Calculated properties

When EtNH2 adsorbed on Ru(0001), with a full layer of H in fcc hollows (coverage 0.99 per nm², intact) is calculated with r2SCAN+rVV10, the net atoms-in-molecules (Bader) charge on the adsorbate is 0.16 e and the ΔΦ is -1.11 eV.
When a Gd substitutional on Al in alpha-Al2O3 [R-3c, #167] is calculated with DD-RSH-CAM (remark: a charge may not be stable; the carriers may be the host's own), the luminescence band width at 300 K for capture of an electron by the defect with charge +1 is 0.97 eV.
We ran HSE06 on r2SCAN geometries on an O atom (bonded to 1 Ga and 2 Zn; to 2 Ga and 2 Zn without the defect; 3.16 Å from the defect) at an O vacancy (charge +2; the missing O was bonded to 1 In, 1 Ga and 1 Zn; nearest metals Zn at 2.1 Å, In at 2.5 Å, Ga at 3.0 Å, Ga at 3.1 Å and Ga at 3.5 Å) in amorphous InGaZnO4 (cooled at 270 K/ps) (remark: such values missed their lab check; a learned potential made the glass) and found that its ¹⁷O quadrupole coupling constant (C_Q) is 4.93 MHz.
We ran transition-state theory on optB88-vdW//r2SCAN+rVV10 on the reaction O-H* + Ru(tmm)(CO)3 → O-Ru(CO)3(tmm·H)* (Ru(tmm)(CO)3 = tricarbonyl(trimethylenemethane)ruthenium) at a full inhibitor layer of (dimethylamino)trimethylsilane (bound by SiMe3(NMe2) + H* → SiC3H9* + C2H7N; 2.5 per nm²) on a-Si2N2O with NH2, OH and NH surface densities of 1.7, 3.4 and 3.4 nm⁻² (1.18 nm² cell, gas at 10 Pa) (remark: not checked against measurements; from a constrained structure, not a true saddle; its edge-sharing tetrahedra may be unusually reactive; one patch of a glass that a learned potential made; the slab has a lower form; with estimated vibrations) and found that its log10 of the first-order rate constant for reaction of the adsorbed species, in s⁻¹, at 250 °C is -23.9.
We ran ωB97M-V//ωB97X-D3(BJ) on the gas-phase dissociative ionization e⁻ + GaEt → Ga⁺ + C2H5 + 2 e⁻ (remark: not checked against measurements) and found that its Eth (thermochemical, 0 K) is 8.31 eV.
When the aqueous cleavage of the Si-Cl bond of SiH(SiH3)2-Cl (a cluster model of silicon after a halogen's etch) by HF2⁻ (3 further explicit waters, etchant at 1 mol/L, associative path) is calculated with ωB97M-V/SMD//B3LYP-D4 (remark: this method missed its lab check; rough, as its top isn't a saddle), the ΔE‡_elec(gas) contribution to ΔG‡ (25 °C) is 129.4 kJ/mol, the continuum solvation correction ΔΔG_solv to the free-energy barrier at 25 °C is -88.0 kJ/mol, the contribution of the zero-point energy change to the free energy of activation at 25 °C is -4.3 kJ/mol, the thermal correction to ΔH‡ at 25 °C (ZPE not included) is 0.4 kJ/mol and the entropic contribution (−TΔS‡) to the Gibbs free energy of activation at 25 °C is -2.6 kJ/mol.
When the reaction MoO2Cl2 → MoO2Cl* + Cl* at a full inhibitor layer of ethanol (bound by EtOH → C2H5O* + ½ H2; 4.2 per nm²) on bare Pt(111) slab (1.67 nm² cell) is calculated with r2SCAN+rVV10 (remark: not checked against measurements; the inhibitors move aside, over an unknown barrier; the reference layer relaxed to a lower form), the reaction energy before product desorption, relative to the separated reactants is -1.06 eV.
When O interstitial in 1:2:1 (In:Ga:Zn) amorphous In-Ga-Zn oxide (charge 0, as a peroxide ion, with O bonded to Zn at 2.08 Å, Ga at 2.17 Å, In at 2.22 Å, and O bonded to Ga at 2.12 Å, In at 2.18 Å) is calculated with DFT (r2SCAN) (remark: a learned potential made the glass), the oxygen–oxygen bond length is 1.471 Å, the harmonic wavenumber of the highest localised defect vibration (host immobilised) is 895 1/cm and the average Bader charge of those O atoms is -0.71 e.